We ran PBEsol on the band of the antisymmetric Ge-Si stretch of Si bonded to two Cl and two Ge (one mode per cell) at the reacting site after the step SiCl2(g) → SiCl2* (at the two atoms of one dimer (bare Ge and bare Ge)) on H/Si(001)-(2×1) (fully covered apart from the reacting sites) (2.4 nm² cell) (remark: the product may have lower forms) and found that its mean length of the stretching bonds is 2.352 Å.

When the band of the symmetric C-H stretch of CH3 bonded to Si (2 modes per cell) at the reacting site before the step O-H* + O-SiMe2(NMe2)* → (O)2SiMe2* + HNMe2 (earlier: SiMe2(NMe2)2 binds at O-H and loses NMe2 as HNMe2) on amorphous SiO2 with 4.1 OH per nm² (1.5 nm² cell) is calculated with r²SCAN+rVV10 (remark: one small patch, and a learned potential made the glass), the mean length of the stretching bonds is 1.094 Å and the Cartesian force constant between the bond's two atoms (along the bond) is 30.1 eV/Å².

We ran rev-vdW-DF2 on the band of the Hf-Cl stretch of Cl bonded to Hf (2 modes per cell) at the reacting site after the step O-H* + HfCl4 → O-HfCl3* + HCl on (001) facet of monoclinic HfO2 hydroxylated to 7.6 bridging OH sites per nm² (1.1 nm² cell) (remark: the product may have lower forms) and found that its mean length of the stretching bonds is 2.398 Å.

We ran PBEsol on the band of the antisymmetric C-H stretch of CH3 bonded to C (4 modes per cell) at the reacting site after the step N-H* + Hf(MeCp)2Me(OMe) → N-Hf(MeCp)2(OMe)* + CH4 on β-Si3N4(0001) with NH2 and NH coverages of 6.0 and 6.0 nm⁻² (1.5 nm² cell) (remark: the product may have lower forms) and found that its mean length of the stretching bonds is 1.103 Å.